With r²SCAN, we obtain for Hg3Cd2S5 (R3m) a formation energy per atom of -0.43 eV atom⁻¹.
Calculations on Ba2Au3Sn4As (P-4m2) with PET-MAD-S 1.6 (machine-learned potential) yield a bulk modulus of 58 GPa.
Calculations on ScTiHf2Pd12 (I4/mmm) (uniaxial strain ∥ [100]: -1%) with HSE yield a calculated VBM–CBM gap of 0.00 eV.
With rev-vdW-DF2, we obtain for Ti2SiN (R-3m) a calculated VBM–CBM gap of 0.00 eV.
Calculations on Ba4CuO5 (I4/m) with MACE-MPA-0 (machine-learned potential) yield a formation energy per atom of -2.04 eV atom⁻¹.
Calculations on CoGaAl2 (Cmcm) (-2% biaxial strain in the (010) plane) with r²SCAN yield an average volume per atom of 13.5 A^3/atom.
Calculations on Cs3ReO4 (I-42m) with r²SCAN yield a formation energy per atom of -1.79 eV atom⁻¹.
With EAM (force field), we obtain for Ta4Pt5Pd (P4/mmm) (uniaxial strain ∥ [100]: +4.5%) an average volume per atom of 16.4 A^3/atom.
Calculations on bismuth oxide fluoride (R-3m) (with the lattice vectors of HoOF) with HSE yield a calculated direct gap Eg,dir of 4.458 eV, a Voigt–Reuss–Hill shear modulus of 44.08 GPa, a Hill Young's modulus EH of 124.0 GPa, an elastic constant C11 of 282.5 GPa, an elastic constant C12 of 188.9 GPa and an elastic constant C13 of 186.8 GPa. Measurements on unstrained BiOF (P4/nmm) find a band gap of 3.6 eV (approximate value).
With GGA-PBEsol, we obtain for MgLa2Cu3Al4 (P-4m2) (under biaxial strain of -2.4% in the (100) plane) an average volume per atom of 18.9 A^3/atom.
Calculations on BaSrCa2As2O (I4mm) with HSE yield a calculated VBM–CBM gap of 1.47 eV.
With rev-vdW-DF2, we obtain for HgSnGaF6 (P3) a DOS near EF (about ±0.2 eV) of 0.355 states/eV per atom.
Calculations on HfFeIr2Co2Ga2 (P-4m2) with HSE yield a net magnetic moment μ of 0.75 Bohr magnetons per atom.
Calculations on In3AlN2As2 (Pm) with LAK (remark: doubtful: it includes the strain energy of another functional's geometry) yield a formation energy per atom of -0.19 eV atom⁻¹.
Calculations on Mo2NbW5 (Cmmm) with GGA-PBEsol yield a bulk modulus of 295 GPa.
With SevenNet-l3i5 (machine-learned potential), we obtain for La2Cr2C3 (C2/m) (remark: without LO-TO splitting) a highest optical phonon frequency at Γ of 682 cm⁻¹.
With SevenNet-l3i5 (machine-learned potential), we obtain for CaBi2SiO6 (R3) an elastic constant C44 of 32.98 GPa, a νH of 0.368, a vL (polycrystal) of 4.200 km/s, a shear sound speed (polycrystalline) of 1.919 km/s and a Debye characteristic temperature from elastic data of 273.5 K.
Calculations on V3Si5Ge (C2) with r²SCAN yield a bulk modulus of 181 GPa.
Calculations on CoNi7 (P-6m2) with PET-OMat-S (machine-learned potential) yield a formation energy per atom of 0.02 eV atom⁻¹.
Calculations on AgSbSe (Pnma) (uniaxial strain ∥ [001]: +1.6%) with GGA-PBEsol yield an average volume per atom of 28.5 A^3/atom.
Calculations on SrBiSbB2O7 (R3) with MACE-MPA-0 (machine-learned potential) yield an average volume per atom of 13.8 A^3/atom.
With r²SCAN, we obtain for C6H4BBrO2 (C2/c) (under biaxial strain of -0.75% in the (001) plane) a conduction-band effective mass of 1.71 m₀.
With GGA-PBEsol, we obtain for ScAg2O4 (I41/a) (+1.5% strain along [001], no Poisson relaxation) a strain energy Es of 1.859 meV/atom and a uniaxial stress (tension positive) of 3.766 GPa.
Calculations on Co5Al (P-62m) (at 4 GPa) with LDA yield a DOS near EF (about ±0.2 eV) of 1.336 states/eV per atom, a spin polarization near the Fermi level of -57.44 % and a highest spin magnetic moment among all atomic sites of 1.314 μ_B.